First-principles data

Calculations on monoclinic calcium aluminum carbide Ca6Al2C [C2/m, no. 12] with PBEsol yield a C-site bond length averaged over the 6 nearest neighbours of 2.399 angstrom.